Calculations on Mo(CO)6 adsorbed on a full inhibitor layer of trimethoxy(phenyl)silane (bound by SiPh(OMe)3 → SiC9H13O3* + ½ H2; 1.3 per nm²), less one molecule per cell, on bare W(110) (1.48 nm² cell) with rev-vdW-DF2//r²SCAN+rVV10 (remark: not checked against measurements; the adsorbed molecule has taken so much charge that it has all but reacted) yield an E_ads of the molecule (negative = bound) of -4.59 eV.

With optB88-vdW//r²SCAN+rVV10, we obtain for tetrakis(dimethylamido)hafnium adsorbed on a full inhibitor layer of (dimethylamino)dimethyl(3,3,3-trifluoropropyl)silane (bound by SiMe2(C2H4CF3)(NMe2) + H* → SiC5H10F3* + C2H7N; 1.7 per nm²), less one molecule per cell, on amorphous HfO2 with 6.7 OH per nm² (1.19 nm² cell) (remark: not checked against measurements; one patch of a glass that a learned potential made) an E_ads of the molecule (negative = bound) of -1.57 eV.

With rev-vdW-DF2//r²SCAN+rVV10, we obtain for WOCl4 adsorbed on a full inhibitor layer of aniline (bound by aniline → C6H6N* + ½ H2; 4.5 per nm²), less one molecule per cell, on clean TiN(100) (in-plane cell area 1.78 nm²) (remark: not checked against measurements) an E_ads of the molecule (negative = bound) of -3.03 eV.

With rev-vdW-DF2//r²SCAN+rVV10, we obtain for H2 adsorbed on SiOCH-like methylated a-SiO2 (2.8 Si-CH3/nm², 1.4 OH/nm²) after WCl5 has reacted with surface O-H to give surface O-WCl4 and release HCl (in-plane cell area 1.45 nm²) (remark: not checked against measurements; one patch of a glass that a learned potential made; the reference surface relaxed to a lower form; the slab may have a lower form) an E_ads of the molecule (negative = bound) of -0.03 eV.

Calculations on MoF6 adsorbed on Ru(0001), with a full layer of H in fcc hollows (1.01 nm² cell) with optB88-vdW//r²SCAN+rVV10 (remark: not checked against measurements; a structure isn't fully relaxed) yield an E_ads of the molecule (negative = bound) of -0.62 eV.

Calculations on bis(2,4-dimethylpentadienyl)ruthenium adsorbed on a full inhibitor layer of aniline (bound by aniline → C6H6N* + ½ H2; 5.4 per nm²) on clean Cu(111) (in-plane cell area 1.48 nm²) with r²SCAN+rVV10 (remark: not checked against measurements) yield an E_ads of the molecule (negative = bound) of -0.52 eV.